## CH₃C* on Si-terminated NbSi₂(101̄2)
rev-vdW-DF2 results
shortest adsorbate-to-substrate C–Si bond distance: 1.84 Å
shortest adsorbate-to-substrate C–Nb bond distance: 2.32 Å
d(C–C) in the adsorbate: 1.52 Å
internal C-H bond length of the adsorbate: 1.10 Å

## La,F-codoped polar orthorhombic Hf₀.₅Zr₀.₅O₂ (Pca2₁) with La on 6.25% of cation sites and F on 3.12% of anion sites, zero pressure, single Hf₁₅Zr₁₅La₂O₆₂F₂ SQS realization, uniform (no nucleation or domain walls) switching through the tetragonal phase
r2SCAN+rVV10 results
mean anion displacement relative to the cations: 0.547 Å
effective charge of an anion over its travel: -1.89 e

## α-Al₂O₃, Ir replacing Al, total magnetization (μB): 0 for q = 0, 1 for q = -1
HSE06 results
remark: the carrier changes its orbital on the way; such barriers missed their lab check, and real ones can be far lower
electron capture barrier from Marcus theory (initial charge state 0): 0.00 eV

## HF adsorption complex on clean Ru(101̄0), molecularly adsorbed at 1.09 per nm²
r2SCAN+rVV10 results
remark: this method missed its lab check
adsorption energy (negative if bound): -0.48 eV

## O vacancy with added H near the amorphous Al₂O₃/amorphous InGaZnO₄ interface, 1.4 Å deep in a-Al₂O₃, measured from interface 2
TASK results
remark: one site in one model; shallow levels aren't counted; the passivant doesn't stay bonded at the defect; includes a wider rearrangement of the stack; its depth differs with its charge
stable charge state q at EF = EV (amorphous InGaZnO₄): 3 e
stable charge state with the Fermi level at the conduction band minimum of a-InGaZnO₄: 1 e

## Si dangling bond with two N and one O back bonds near the Si(001)/Si₂N₂O interface, 3.4 Å into the amorphous Si2N2O from interface 2, total charge 0, reaction: Si-F + H2O → Si-OH + HF
HSE06 + transition-state theory with a kT/h prefactor results
remark: one path at one site in one model; not checked against measurements
log10 of the ZPE-corrected forward rate constant in s⁻¹ at 125 °C: -5.2
log10 of the ZPE-corrected forward rate constant in s⁻¹ at 400 °C: 2.4

## single gas-phase pair of neutral Rb and Lu atoms, lowest-energy spin-unrestricted solution found
scalar-relativistic r2SCAN results
twice the total spin projection (2S_z) at 3.25 Å: 2

## substitutional Yb on the Al site at the 180° domain wall lying in the (101̄0) plane of wurtzite AlN, IDB* zigzag inversion boundary, net charge 0 on the defect, defect density on the wall 1 per 185 Å², wall moving as a whole flat front
HSE06 on r2SCAN+rVV10 geometries results
remark: not checked against measurements
domain-wall step barrier through the defect, easier direction: 5.892 eV
energy barrier for the domain wall to step through the defect in the harder direction: 6.043 eV
overall energy barrier for the domain wall to pass the defect, easier direction: 6.019 eV
ΔE_barrier for the DW to pass the defect, overall, harder direction: 6.043 eV
pristine-wall migration barrier for the same area of wall: 5.947 eV

## InGaZnO₄ (amorphous), O atom (bonded to 1 In, 2 Ga and 1 Zn at 1.84 to 2.25 Å), defect-free, melt-quenched sample 1
HSE06 on r2SCAN geometries results
remark: such values missed their lab check; a learned potential made the glass
¹⁷O QCC (C_Q): -3.56 MHz

## cubic Si (Fd3̄m, #227), Ta interstitial at the interstitial-type Frank partial dislocation, Burgers vector 1/3⟨111⟩, line along ⟨110⟩, fault plane (111), core structure: 5/7 ring, with every atom fourfold, one defect per 15.4 Å of line
HSE06 on r2SCAN geometries results
remark: not checked against measurements
most stable charge state at the dislocation core with the Fermi level at mid-gap: 0.00 e
stable q (bulk site, EF − EV = Eg/2): 0.00 e
+1/0 charge-state transition energy at the dislocation core, referenced to the bulk valence band edge: 0.46 eV
charge transition level ε(+2/+1) in the bulk, relative to the VBM: 0.38 eV
charge transition level ε(+1/0) in the bulk, relative to the VBM: 0.55 eV
charge transition level ε(0/-1) in the bulk, relative to the VBM: 0.98 eV

## otherwise clean Ge(001)-2×1, strained by +1.5% in its plane, reaction H* + H* → H2(g) (recombinative desorption) at neighbouring atoms of two dimers in one row (Ge-H and Ge-H), 2.64 nm² cell
RPBE//r2SCAN+rVV10 results
remark: r2SCAN+rVV10 missed its lab check on barriers
E_act: 1.35 eV
Eb,rev referenced to the adsorbed products: 0.83 eV

## H-covered Si(001)-2×1, with one C atom as the first atom's partner in its dimer, reaction H* + H* → H2(g) (recombinative desorption) at neighbouring atoms of two dimers in one row (Si-H and Si-H), 2.36 nm² cell
r2SCAN+rVV10 results
remark: not checked against measurements
reaction energy ΔEr to the isolated products: 2.39 eV
energy of reaction to the adsorbed products (desorption not included): 2.34 eV
desorption energy of the gaseous product: 0.04 eV

## borophosphosilicate glass with three B and two P to 14 Si (modelled as Si28B6P4O75), reaction B-O + HCl → B-Cl + H-O of one molecule with one B-O bond, at one 1.37 Å bond picked for a low transition state, with the attacked B bonded to 3 O, and the leaving O to 1 B and 1 Si at an angle of 127° to the bond
rev-vdW-DF2 on r2SCAN+rVV10 geometries results
remark: barely checked against measurements; the glass is a bond-switching model; probably about 0.2 eV too low, to judge by coupled cluster on molecules; the attacked bond doesn't fully break
barrier height ΔE‡ relative to the infinitely separated molecule and glass: 0.77 eV
reaction barrier measured from the molecule's most stable state beside the bond: 0.93 eV

## CH3CHOH adsorbed on Co(0001)
rev-vdW-DF2 results
net atoms-in-molecules (AIM) charge of the adsorbate: -0.28 e
adsorption-induced work function change at a coverage of one adsorbate per 0.85 nm²: -0.76 eV
ω_max of the adsorbate (harmonic): 3526 1/cm

## clean (110) surface of tungsten, reaction [C2H5O]* + Mo(NtBu)2(NMe2)2 → NMe2* + [C2H5O]Mo(NtBu)2(NMe2) (Mo(NtBu)2(NMe2)2 = bis(tert-butylimido)bis(dimethylamido)molybdenum) at a full inhibitor layer of ethanol (bound by EtOH → C2H5O* + ½ H2; 6.7 per nm²), less one molecule per cell,, 1.48 nm² supercell
rev-vdW-DF2//r2SCAN+rVV10 results
remark: not checked against measurements; a higher saddle may lie on the way; an inhibitor lifts off the surface, over an unknown barrier; an unconfirmed saddle; the reference layer relaxed to a lower form
TS energy relative to separated reactants: 2.68 eV
transition-state energy relative to the adsorbed state: 3.38 eV

## splitting of a free CHF₂I molecule into neutral CHFI and F fragments
B2GP-PLYP-D3(BJ)//ωB97X-D3(BJ) results
remark: not checked against measurements
D_0: 4.87 eV